| Crystal | Symmetry | Functional | Calculated band-gap energy [eV] |
|---|---|---|---|
| SrCaNH | R3m | HSE | 2.8 |